Simulation summary

- CaAg₂Si₂ (#139): DFT (PBE) ΔH_f -0.30 eV per atom
- CaLaAl₂Si₂ (#187): anisotropic Eliashberg theory in PBEsol critical temperature within the anisotropic Migdal–Eliashberg formalism 4.5 K